Calculated properties

1. Ga4NPAs2 (Pmm2), antimony dopant on a nitrogen site (Sb_N), sublattice concentration 1/4: GGA-PBEsol ΔE_sub -0.08 eV
2. D019 Ti3Sn: r²SCAN average DOS within approximately ±0.2 eV of the Fermi level 1.028 states/eV per atom
3. CdHg2Te3 (P3m1), gold dopant on a mercury site (Au_Hg) (site 3 of 4), sublattice concentration 1/12: r²SCAN ΔE_sub 0.70 eV
4. V2MoAu (101) surface (P4/nmm), film thickness 9.0 Å: r2SCAN+SOC average DOS within approximately ±0.2 eV of the Fermi level 0.984 states/eV per atom
5. Cu3Sn2Bi (10-10) surface (P6_3/mmc), film thickness 3.6 Å: HISS (remark: doubtful: it includes the strain energy of another functional's geometry) E_surf 0.48 J m⁻²
6. La2O (110) surface (P4/mmm), film thickness 7.7 Å: r2SCAN+SOC electron work function 2.46 eV
7. In7P4Sb3 (P1), neutral indium on the phosphorus site (In_P) (site 3 of 4), 28 atoms per supercell, pure elements as reference: MS0 (remark: doubtful: it includes the strain energy of another functional's geometry) E_f 1.82 eV
8. ZrMnGe (I4/mmm), (001) surface, 13.5 Å film: GGA-PBEsol E_surf 1.52 J m⁻²
9. Sc2Se2Te (Immm): HSE B0 46 GPa
10. Ca5Ir3O12 (P-62m), indium dopant on an iridium site (In_Ir), sublattice concentration 1/6: HSE ΔE_sub -0.62 eV
11. BeZnCd4Te6 (Cm): GGA-PBEsol electron band mass 0.09 m_e
12. Sr2PtNiO6 (R-3): GGA-PBEsol average DOS within approximately ±0.4 eV of the Fermi level 0.677 states/eV per atom
13. ordered Cs0.4Li0.6Br (010) surface (C2/m), film thickness 6.5 Å: GGA-PBEsol calculated Eg (direct) 4.005 eV
14. Cu2GeSe3 (P31m), aluminum dopant on a germanium site (Al_Ge), sublattice concentration 1/6: r²SCAN average DOS within approximately ±0.4 eV of the Fermi level 0.371 states/eV per atom
15. Ga4PAsSb2 (Amm2), neutral Ga interstitial, 32-atom cell, from the pure elements: PBEsol+D3 (remark: doubtful: it includes the strain energy of another functional's geometry) E_f 1.61 eV
16. HfPdGe (P6_3mc): BEEF-vdW average DOS within approximately ±0.4 eV of the Fermi level 0.285 states/eV per atom